DFT results

HISS run on Ti on Zn's site near the interface of amorphous HfO2 on amorphous InGaZn4O7, 2.0 Å into the amorphous InGaZn4O7 from interface 1 (remark: one site in one model; shallow levels aren't counted) finished: stable charge across the gap of amorphous InGaZn4O7 = 2 e